## the gas-phase dissociation TeH(NEt2)⁻ (in loosely held pieces) → TeH + NEt2⁻
ωB97M-V//ωB97X-D3(BJ) results
remark: not checked against measurements
D(0 K): 1.66 eV

## gas-phase dissociation Hf(NMe2)2(OEt)⁺ → Hf(NMe2)(OEt) + NMe2⁺ (rearranged)
ωB97M-V//ωB97X-D3(BJ) results
remark: not checked against measurements
D(0 K): 3.98 eV

## the gas-phase dissociation TeMe(NEt2)⁺ → Te(NEt2)⁺ + CH3
ωB97M-V//ωB97X-D3(BJ) results
remark: not checked against measurements; a ground state's spin is unsure; spin-contaminated; the ion is at best metastable
D(0 K): 2.40 eV

## gas-phase dissociation MnCp(CO)2(PF3)⁺ → MnCp(CO)2⁺ + PF3
ωB97M-V//ωB97X-D3(BJ) results
remark: not checked against measurements; the double hybrid and the other functionals disagree; a ground state's spin is unsure
D(0 K): 0.96 eV